r2SCAN+rVV10 gives the reaction MeOH → OMe* + H* (dissociative adsorption) on unpassivated InAs(110) surface (1.57 nm² cell) (remark: not checked against measurements) an adsorption energy before reaction (negative if bound) of -0.92 eV, a reaction energy (from the separated reactants to the product) of 0.18 eV and a reaction energy (from the separated reactants to the product, at the best site found) of -0.17 eV.